We ran HSE06+SOC on holes in the valence band of ordered Mg0.5Zn0.5Se0.5S0.5 (P3m1) and found that its S (900 K, doping 1e+18 cm⁻³) is 703 uV/K, its S (900 K, doping 1e+19 cm⁻³) is 505 uV/K, its S (900 K, doping 1e+20 cm⁻³) is 313 uV/K and its S (900 K, doping 1e+21 cm⁻³) is 151 uV/K.